{"formula": "Si2N2O", "sg": "Cmc21", "case": "Al on Si's site next to a vacancy of O, charge -1, C1 symmetry, local vibrational mode: the 2nd highest of 2, mostly of atoms other than the defect's Al, in a phonon gap", "xc": "PBEsol at r2SCAN's lattice", "remark": "its lab check passed, but had no case like this", "harmonic frequency ω [1/cm]": 844}
{"formula": "Si(100)-(2×1):H with one H bonded to each Si of every dimer", "case": "band of the antisymmetric Si-C stretch of CH3 bonded to Si (mixed with the rock of CH3 bonded to Si; one mode per cell) at the reacting site after the step Si-H* + SiMe3Cl → Si-SiMe3* + HCl, 1.2 nm² surface cell", "xc": "rev-vdW-DF2", "remark": "the product may have lower forms", "harmonic frequency ω [1/cm]": 673}
{"formula": "InP", "case": "(N_{P}–H_{i}) defect complex, charge 0, C3v symmetry, local vibrational mode: the 3rd highest of 4, 2-fold degenerate", "xc": "RPBE at r2SCAN's lattice", "harmonic vibrational frequency (64-site supercell, single k-point) [1/cm]": 429}
{"formula": "wurtzite ZnO", "sg": "P63mc", "case": "Cu on Zn's site next to interstitial Li, charge 0, Cs symmetry, local vibrational mode: the 4th highest of 7", "xc": "r²SCAN", "remark": "its lab check passed, but had no case like this; may lie within the host's longitudinal optical band", "harmonic frequency ω [1/cm]": 600, "harmonic mode frequency ω (defect Li as ⁶Li instead of ⁷Li) [1/cm]": 612}
{"formula": "α-cristobalite SiO2(101) surface with 4.9 single silanol groups per nm²", "case": "band of the Si-O stretch of O bonded to Hf and Si (mixed with the Hf-O stretch of O bonded to Hf and Si; one mode per cell) at the reacting site after the step O-HfI3* + H2S → O-HfI2(SH)* + HI (earlier: HfI4 binds at O-H and loses I as HI), 1.6 nm² surface cell", "xc": "rev-vdW-DF2", "remark": "such values missed their lab check in r2SCAN+rVV10; the product may have lower forms", "harmonic frequency ω [1/cm]": 996}
{"formula": "β-Si3N4", "sg": "P63/m", "case": "(P_{Si}–O_{i}) defect complex, charge 0, Cs symmetry, local vibrational mode: the 2nd highest of 3, mostly of atoms other than the defect's P and O, in a phonon gap", "xc": "PBEsol at r2SCAN's lattice", "remark": "its lab check passed, but had no case like this", "harmonic frequency ω [1/cm]": 827}
{"formula": "cubic In2O3", "case": "(Al_{In}–W_{In}) defect complex, charge +3, C1 symmetry, local vibrational mode: the only one found about its light atoms, mainly a stretch of O-Al", "xc": "r²SCAN", "remark": "its lab check passed, but had no case like this", "harmonic frequency ω [1/cm]": 668, "harmonic wavenumber after ¹⁶O → ¹⁸O isotopic substitution of one oxygen atom 1.82 Å from the defect's aluminum [1/cm]": 653}
{"formula": "(NH2 + H)/AlN(10-10) at full coverage (one NH2 atop each surface Al, one H atop each surface N)", "case": "band of the bend of NH bonded to three Al (the 4th highest in wavenumber of 4 such; one mode per cell) at the reacting site after the step N-H* + HfCl4 → N-HfCl3* + HCl, 0.9 nm² surface cell", "xc": "GGA-PBEsol", "remark": "the product may have lower forms", "harmonic frequency ω [1/cm]": 907}
{"formula": "O/Ru(0001) at θ = 1/4 ML, hcp hollow sites, (2×2)", "case": "band of the antisymmetric N-C stretch of CH3 bonded to N (the higher in wavenumber of 2 such; 2 modes per cell) at the reacting site after the step Ti(NMe2)4 → Ti(NMe2)3* + NMe2*, 1.0 nm² surface cell", "xc": "rev-vdW-DF2", "remark": "such values missed their lab check in r2SCAN+rVV10; the product may have lower forms", "harmonic freq. (intensity-weighted avg.) [1/cm]": 1137}
{"formula": "OH-terminated amorphous InGaZnO4 (6.9 OH nm⁻²)", "case": "band of the Mo-O stretch of O bonded to Mo (the higher in wavenumber of 2 such; one mode per cell) at the reacting site after the step O-H* + O-MoO2Cl* → (O)2MoO2* + HCl (earlier: MoO2Cl2 binds at O-H and loses Cl as HCl), 1.2 nm² surface cell", "xc": "r2SCAN+rVV10", "remark": "such values missed their lab check in r2SCAN+rVV10; one small patch, and a learned potential made the glass; the product may have lower forms", "harmonic frequency ω [1/cm]": 1003, "harmonic frequency ω of the deuterated analog (D for H) [1/cm]": 1003}
{"formula": "hydroxylated monoclinic HfO2(-111) slab carrying 2.3 bridging and 2.3 terminal OH groups per square nanometer", "case": "gain peak (mostly the C-H stretch of CH bonded to two C and Hf; the higher in wavenumber of 2 such) in the infrared difference spectrum (after less before, reacting groups only, field normal to the surface, 20 cm-1 line width) of the step O-H* + HfCp2Cl2 → O-Hf(C5H5)2Cl* + HCl, 1.3 nm² surface cell", "xc": "r2SCAN+rVV10", "remark": "such values missed their lab check in r2SCAN+rVV10; other bonds also changed, which the equation doesn't show; the product may have lower forms", "harmonic frequency ω [1/cm]": 3232}
{"formula": "HfZrO4", "sg": "Pc", "case": "Si on Hf's site next to interstitial O, polar orthorhombic phase, Hf and Zr in alternate (001) planes, charge +2, at a 4-fold site of O, C1 symmetry, local vibrational mode: the 2nd highest of 5", "xc": "PBEsol at r2SCAN's lattice", "remark": "its lab check passed, but had no case like this", "harmonic frequency ω [1/cm]": 894}
{"formula": "hydroxylated α-Al2O3(0001) (15.3 bridging OH/nm²)", "case": "band of the Al-O stretch of OH bonded to two Al and Ru (one mode per cell) at the reacting site after the step Ru(chd)(CO)3 → Ru(chd)(CO)2* + CO (chd = 1,3-cyclohexadiene), 1.4 nm² surface cell", "xc": "GGA-PBEsol", "remark": "such values missed their lab check in r2SCAN+rVV10; the product may have lower forms; less sure, as it couples to atoms that were held", "harmonic frequency ω [1/cm]": 572}
{"formula": "CuAu-I ordered InGaAs2", "sg": "P-4m2", "case": "S on As's site next to interstitial H, In and Ga in alternate (001) planes (the real alloy is mostly random), charge 0, Cs symmetry, local vibrational mode: the 2nd highest of 5, a bend or wag of H across its bond to Ga", "xc": "r²SCAN", "harmonic frequency ω [1/cm]": 786, "harmonic vibrational frequency (64-site supercell, single k-point) [1/cm]": 785, "wavenumber ν̃ in the harmonic approximation for ²H on the defect's H site [1/cm]": 558}
{"formula": "rutile GeO2", "case": "(Si_{Ge}–V_{O}) defect complex, charge +2, C2v symmetry, local vibrational mode: the only one, mainly a stretch of O-Si", "xc": "RPBE at r2SCAN's lattice", "remark": "its lab check passed, but had no case like this", "harmonic frequency ω [1/cm]": 936}
{"formula": "zinc-blende GaAs", "sg": "F-43m", "case": "C on As's site next to Ga on As's site, charge +1, Cs symmetry, local vibrational mode: the 3rd highest of 3, mainly a stretch of Ga-C", "xc": "RPBE at r2SCAN's lattice", "remark": "the structure may be metastable in r2SCAN; the ground state's spin is unsure", "harmonic vibrational frequency (64-site supercell, single k-point) [1/cm]": 563}
{"formula": "2H-WSe2", "case": "(Nb_{W}–O_{Se}) defect complex, 2H polytype, at the measured lattice, charge -1, Cs symmetry, local vibrational mode: the 5th highest of 5, mostly of atoms other than the defect's O, in a phonon gap", "xc": "r²SCAN", "remark": "its lab check passed, but had no case like this", "harmonic frequency ω [1/cm]": 170}
{"formula": "Si0.5Ge0.5(100)-(2×1), with one H on each dimer atom", "case": "band of the antisymmetric Si-C stretch of CH3 bonded to Si (mixed with the rock of CH3 bonded to Si; 2 modes per cell) at the reacting site after the step Si-H* + SiMe3(NMe2) → Si-SiMe3* + HNMe2, 1.2 nm² cell", "xc": "r2SCAN+rVV10", "remark": "one random arrangement of the alloy; the product may have lower forms", "harmonic freq. (intensity-weighted avg.) [1/cm]": 693, "harmonic frequency ω of the deuterated analog (D for H) [1/cm]": 546}
{"formula": "clean Ir(111)", "case": "band of the symmetric C-H stretch of CH3 bonded to C (the lower in wavenumber of 2 such; one mode per cell) at the reacting site after the step ZnEt2 → ZnEt* + Et*, 1.0 nm² surface cell", "xc": "r2SCAN+rVV10", "remark": "such values missed their lab check in r2SCAN+rVV10; noisy force constants; the product may have lower forms", "harmonic frequency ω [1/cm]": 2946, "band position with Morse anharmonic correction [1/cm]": 2814, "harmonic frequency ω of the deuterated analog (D for H) [1/cm]": 2117}
{"formula": "bare Mo(110)", "case": "band of the skeletal bend at CH bonded to two C and three Mo (mixed with the symmetric Mo-C stretch of CH bonded to two C and three Mo; the 4th highest in wavenumber of 5 such; one mode per cell) at the reacting site after the step Pt(MeCp)Me3 → Pt(MeCp)Me2* + Me*, 1.1 nm² cell", "xc": "rev-vdW-DF2", "remark": "such values missed their lab check in r2SCAN+rVV10; other bonds also changed, which the equation doesn't show; the product may have lower forms", "harmonic frequency ω [1/cm]": 360}
{"formula": "bare Ta(110)", "case": "band of the bend of CH bonded to two C and Ru (the 6th highest in wavenumber of 6 such; 3 modes per cell) at the reacting site after the step RuCp2 → Ru(C5H5)* + C5H5*, 1.2 nm² cell", "xc": "r2SCAN+rVV10", "remark": "such values missed their lab check in r2SCAN+rVV10; the product may have lower forms", "harmonic freq. (intensity-weighted avg.) [1/cm]": 780, "harmonic frequency ω of the deuterated analog (D for H) [1/cm]": 592}
{"formula": "Ge", "case": "(Al_{Ge}–P_{Ge}) defect complex, at the measured lattice, charge 0, C3v symmetry, local vibrational mode: the highest of 3, shared by the defect's Al and P", "xc": "GGA-PBEsol", "harmonic vibrational frequency (64-site supercell, single k-point) [1/cm]": 396}
{"formula": "beta-Ga2O3", "case": "(Be_{Ga}–Si_{Ga}) defect complex, charge 0, at a 4-fold site of Ga, C1 symmetry, local vibrational mode: the 2nd highest of 4", "xc": "PBEsol at r2SCAN's lattice", "remark": "its lab check passed, but had no case like this", "harmonic frequency ω [1/cm]": 851}
{"formula": "tetragonal SnO", "case": "H_{i} center, charge +1, C1 but nearly Cs symmetry, local vibrational mode: the highest of 3, mainly a stretch of O-H", "xc": "r²SCAN", "remark": "the structure may be metastable in r2SCAN", "harmonic frequency ω [1/cm]": 3273, "wavenumber ν̃ in the harmonic approximation for ²H on the defect's H site [1/cm]": 2384, "harmonic wavenumber after ¹⁶O → ¹⁸O isotopic substitution of one oxygen atom 0.99 Å from the defect's hydrogen [1/cm]": 3262}
{"formula": "GaN", "case": "(Ca_{Ga}–Be_{i}) defect complex, charge +1, C1 but nearly Cs symmetry, local vibrational mode: the 9th highest of 9 found about its light atoms, in a phonon gap", "xc": "r²SCAN", "remark": "its lab check passed, but had no case like this; further local modes may be missing", "harmonic frequency ω [1/cm]": 477}
{"formula": "molybdenite (MoS2)", "sg": "P63/mmc", "case": "(V_{Mo}–H_{i}) defect complex, 2H polytype, at the measured lattice, charge -3, Cs symmetry, local vibrational mode: the 3rd highest of 3, a bend or wag of H across its bond to S", "xc": "r²SCAN", "remark": "the structure may be metastable in r2SCAN", "harmonic frequency ω [1/cm]": 667, "wavenumber ν̃ in the harmonic approximation for ²H on the defect's H site [1/cm]": 489, "harmonic frequency with ³⁴S substituted for ³²S at a site 1.35 Å from the defect's H [1/cm]": 666}
{"formula": "hydroxylated (001)-oriented monoclinic ZrO2 surface with 7.5 × 10¹⁴ bridging OH/cm²", "case": "band of the O-H stretch of OH bonded to Hf and two Zr (one mode per cell) at the reacting site after the step O-H* + HfCl4 → O-HfCl3* + HCl, 1.1 nm² surface cell", "xc": "rev-vdW-DF2", "remark": "such values missed their lab check in r2SCAN+rVV10; the product may have lower forms", "harmonic frequency ω [1/cm]": 3620}
{"formula": "ZnS(110) (B3 structure) with a partially dissociated H2S layer (1:1 with surface Zn, one-third present as SH + H)", "case": "band of the S-H stretch of hydrogen-bonded SH2 bonded to Zn (the lower in wavenumber of 2 such; one mode per cell) at the reacting site before the step S-H* + MoO2Cl2 → S-MoO2Cl* + HCl, 1.2 nm² surface cell", "xc": "GGA-PBEsol", "harmonic frequency ω [1/cm]": 1997}
{"formula": "hexagonal La2O3", "sg": "P-3m1", "case": "Si on La's site next to interstitial H, charge -2, C1 symmetry, local vibrational mode: the highest of 5", "xc": "HSE06 at r2SCAN's lattice", "remark": "the structure may be metastable in r2SCAN", "harmonic frequency ω [1/cm]": 1087}
{"formula": "2×1-reconstructed 3C-SiC(001) surface, otherwise covered by H", "case": "band of the Si-H stretch of SiH bonded to two C and Si (one mode per cell) beside the reacting site before the step C2H2(g) → C2H2* (at the two atoms of one dimer (bare Si and bare Si)), 1.5 nm² surface cell", "xc": "rev-vdW-DF2", "harmonic frequency ω [1/cm]": 2141}
{"formula": "cubic BAs", "case": "(V_{As}–H_{i}) defect complex, charge +1, C3v symmetry, local vibrational mode: the highest of 3 found about its light atoms, mainly a stretch of B-H", "xc": "PBEsol at r2SCAN's lattice", "harmonic vibrational frequency (64-site supercell, single k-point) [1/cm]": 2344}